[MACE-MPA-0 (machine-learned potential)] Al2B2GaN5 (Imm2): bulk modulus B = 216 GPa
[HSE06] BaSrTe2 (11-20) (R3m), 9.4 Å thick film: average nearest-neighbor distance = 3.243 angstrom, slab thickness d between the centres of the outermost atoms = 7.223 angstrom, minimum atomic pair distance r_min = 3.167 angstrom
[MACE-MPA-0 (machine-learned potential)] Cu10Zn8InSn (I4/mmm): enthalpy of formation = -0.03 eV per atom
[LDA] δ-AuSn (P63/mmc), substitutional Li impurity at the Au site (LiAu), 1 in every 16 substituted (remark: doubtful: it includes the strain energy of another functional's geometry): energy of substitution = -0.56 eV
[MACE-MPA-0 (machine-learned potential)] Ge2MgPdSr (100) (I-4m2), 4.3 Å thick film: surface energy γ = 0.77 J m⁻²
[r2SCAN] PSZr (100) (P4/nmm), 8.9 Å thick film: surface energy γ = 1.17 J m⁻²
[TM] NaCl-type CHf, substitutional Pd impurity at the Hf site (PdHf), 25% Pd doping: density of states within about 0.4 eV of the Fermi energy = 0.488 states/eV per atom
[GW (G0W0@r2SCAN)] Cd2MgO4Sn (Amm2) (remark: doubtful: a label or description may not fit the structure that was computed): theoretical widest band gap in the vicinity of the Fermi level = 1.345 eV
[PET-OMat-S+D3(BJ) (machine-learned potential)] Bi2Cs2HgRb2 (R-3m), substitutional Sn impurity at the Bi site (SnBi), 1 in every 8 substituted: energy of substitution = 0.75 eV
[LDA] Ti2V2Mn (I4/mmm), (101) surface, 11.8 Å film: workfunction = 3.56 eV
[r2SCAN] Fe3As (P63/mmc): density of states within about 0.2 eV of the Fermi energy = 0.484 states/eV per atom, DOS spin polarization near EF = -32.72 %, maximum local spin moment = 2.763 μB
[SevenNet-0+D3(BJ) (machine-learned potential)] S2Y (P-1): shear modulus (VRH average) = 19.79 GPa, E_VRH = 54.34 GPa, νH = 0.373, isotropic aggregate VP = 5.107 km/s, transverse acoustic velocity vT in polycrystalline form = 2.299 km/s, θD from the mean sound velocity = 272.9 K
[vdW-DF-cx] Hf4MgZn (110) (P4/mmm), 8.9 Å thick film: workfunction = 3.45 eV
[r2SCAN] scheelite-type BaWO4 (I41/a), (001) surface, 6.3 Å film: average nearest-neighbor distance = 1.944 angstrom, slab thickness d between the centres of the outermost atoms = 4.873 angstrom, minimum atomic pair distance r_min = 1.772 angstrom
[HISS] Ga2Mg2S5 (P-3m1), 2D sheet, layer count 1: theoretical smallest valence-to-conduction band gap at the same k-point = 3.083 eV, hole conductivity effective mass (directional harmonic mean) = 0.572 m0
[RPA@r2SCAN] B4C4LiNa3 (P-6m2) (remark: doubtful: the cell and its end members may not have kept one structure): ΔE_mix vs. P-6m2 NaBC and P-6m2 LiBC = 20.32 meV per atom